Calculated properties

According to transition-state theory on HSE06-D3(BJ)//r²SCAN+rVV10 (no better than guessing on published processes), the initial uptake of tetraisopropoxohafnium with no inhibitor on Si(100)-(2×1):H with one H per dimer atom versus amorphous SiO2 with 4.1 OH nm⁻² (precursor at 10 Pa) (remark: r2SCAN+rVV10 missed its lab check on sticking probabilities; first steps on ideal surfaces, not a film's selectivity; one patch of a glass that a learned potential made; the slab has a lower form; this approach missed its lab check on selectivity) has a log10 uptake rate ratio (H-terminated Si/SiO2) at 150 °C of -9.2, a log10 uptake rate ratio (H-terminated Si/SiO2) at 250 °C of -8.8 and a log10 uptake rate ratio (H-terminated Si/SiO2) at 350 °C of -8.4.